Calculations on Ba3CaTi4O12 (Amm2) with r2SCAN yield a ΔH_f of -3.40 eV per atom. Calculations on ThNb2Ge2C (P4/mmm) with r2SCAN+rVV10 yield a ΔH_f of -0.64 eV per atom.